DFT results

- substitutional Cu on one Si site 0.5 Å below the Si-terminated (112) surface of tetragonal WSi$_2$: RPBE on rescaled rev-vdW-DF2 geometries (remark: the same calculation in rev-vdW-DF2 missed its lab check on pure metals) energy to replace one silicon atom with copper using the elemental solids as reservoirs 0.22 eV, segregation energy relative to the equivalent site 4.4 Å below the surface (negative if this site is favored) -1.33 eV
- one Si-for-Al substitution 2.3 Å deep in θ-CuAl$_2$(001) with Al termination: BEEF-vdW on rescaled rev-vdW-DF2 geometries (remark: the same calculation in rev-vdW-DF2 missed its lab check on pure metals) energy to replace one aluminum atom with silicon using the elemental solids as reservoirs 0.56 eV, segregation energy relative to the equivalent site 4.7 Å below the surface (negative if this site is favored) 0.01 eV
- In substituting for one Si atom at a depth of 0.3 Å in Ni/Si-terminated NiSi(111), axis convention b < a < c: rev-vdW-DF2 (remark: this method missed its lab check on pure metals) reaction energy of In-for-Si substitution by InH$_3$ gas, with 3/2 H$_2$(g) and solid Si as by-products -2.08 eV, segregation energy relative to the equivalent site 4.9 Å below the surface (negative if this site is favored) -1.27 eV
- substitutional iodine impurity on a host site 0.7 Å below the stepped (211) face of rhodium, I displaced from the lattice site after relaxation: rev-vdW-DF2 (remark: this method missed its lab check on pure metals; metastable, as the impurity lies lower away from the site) incorporation energy of I in place of Rh (I supplied by gaseous HI minus ½ H$_2$, displaced atom going to crystalline Rh) -1.22 eV, segregation energy relative to the equivalent site 4.5 Å below the surface (negative if this site is favored) -3.58 eV
- Sn_Al in NiAl(110) (Al/Ni-terminated, site depth 2.1 Å): r²SCAN+rVV10 on rescaled rev-vdW-DF2 geometries (remark: the same calculation in rev-vdW-DF2 missed its lab check on pure metals) substitutional energy of Sn at the Al site (reference states: crystalline α-Sn and Al) 1.67 eV, segregation energy relative to the equivalent site 4.2 Å below the surface (negative if this site is favored) -0.02 eV
- platinum incorporated substitutionally at one site in the highest atomic plane of the stepped molybdenum (321) surface: rev-vdW-DF2 (remark: this method missed its lab check on pure metals) energy to replace one molybdenum atom with platinum using the elemental solids as reservoirs -1.15 eV, segregation energy relative to the equivalent site 4.0 Å below the surface (negative if this site is favored) -1.43 eV
- Cl in place of one Mo atom 1.2 Å below the Si-terminated hexagonal MoSi2(10-11) surface, Cl relaxes off the site: BEEF-vdW on rescaled rev-vdW-DF2 geometries (remark: the same calculation in rev-vdW-DF2 missed its lab check on pure metals; metastable, as the impurity lies lower away from the site) incorporation energy of Cl in place of Mo (Cl supplied by gaseous HCl minus ½ H$_2$, displaced atom going to crystalline Mo) 1.54 eV
- Ag substituting for one Ti atom at a depth of 1.3 Å in Al-terminated γ-TiAl(110), reference cell for Miller indices: 4 atoms: rev-vdW-DF2 (remark: this method missed its lab check on pure metals) energy to replace one titanium atom with silver using the elemental solids as reservoirs 0.58 eV, segregation energy relative to the equivalent site 4.2 Å below the surface (negative if this site is favored) -0.22 eV
- S in place of one Si atom 1.9 Å below the Si-terminated NbSi2(10-12) surface: BEEF-vdW on rescaled rev-vdW-DF2 geometries (remark: the same calculation in rev-vdW-DF2 missed its lab check on pure metals) E$_{sub}$ (S from H$_2$S(g) − H$_2$(g), Si to Si(s)) 0.24 eV, segregation energy relative to the equivalent site 4.1 Å below the surface (negative if this site is favored) -0.33 eV
- amorphous Ta$_{50}$C$_{25}$N$_{25}$ with one Ta atom replaced by Al, mean across local environments, one per site: PBEsol on r²SCAN geometries (remark: not checked against measurements; a learned potential made the glass) substitution energy relative to bulk Al and bulk Ta 1.13 eV
- Ag in place of one Al atom 4.0 Å below the Al-terminated Al3Ta(110) surface: RPBE on rescaled rev-vdW-DF2 geometries (remark: the same calculation in rev-vdW-DF2 missed its lab check on pure metals) energy to replace one aluminum atom with silver using the elemental solids as reservoirs 1.32 eV
- amorphous Ta$_2$N with one Ta atom replaced by Na, mean across local environments, one per site: RPBE on r²SCAN geometries (remark: not checked against measurements; a learned potential made the glass) substitution energy relative to bulk Na and bulk Ta 1.94 eV
- Mo_Ni in the outermost plane of δ-Ni$_2$Si(100) (Ni termination), axis convention b < a < c: RPBE on rescaled rev-vdW-DF2 geometries (remark: the same calculation in rev-vdW-DF2 missed its lab check on pure metals; the clean slab may be magnetic) Mo_Ni defect formation energy (μ_Mo from solid Mo, μ_Ni from ferromagnetic bulk Ni) 1.67 eV
- Sn in place of one Si atom 1.9 Å below the Co/Si-terminated CoSi2(110) surface: rev-vdW-DF2 (remark: this method missed its lab check on pure metals) substitutional energy of Sn at the Si site (reference states: crystalline α-Sn and Si) 1.55 eV, segregation energy relative to the equivalent site 3.8 Å below the surface (negative if this site is favored) -0.07 eV
- Cu in place of one Ru atom in the top plane of the Ru(0001) surface: r²SCAN+rVV10 on rescaled rev-vdW-DF2 geometries (remark: the same calculation in rev-vdW-DF2 missed its lab check on pure metals) energy to replace one ruthenium atom with copper using the elemental solids as reservoirs 0.04 eV, segregation energy relative to the equivalent site 4.2 Å below the surface (negative if this site is favored) -0.79 eV
- Pt in place of one Mo atom 4.1 Å below the Si-terminated Mo3Si(110) surface: RPBE on rescaled rev-vdW-DF2 geometries (remark: the same calculation in rev-vdW-DF2 missed its lab check on pure metals) energy to replace one molybdenum atom with platinum using the elemental solids as reservoirs 1.06 eV